Computed values

We ran HSE12s on Si_Ga in tetragonal AuGa2Se4 [P-42m, No. 111] (site fraction 1/8) and found that its electronic DOS in a window of about ±0.4 eV centered on the Fermi energy is 0.375 states/eV per atom. When orthorhombic ZrTa3C4 [Pmmm, No. 47] is calculated with WC, the electronic DOS in a window of about ±0.4 eV centered on the Fermi energy is 0.315 states/eV per atom.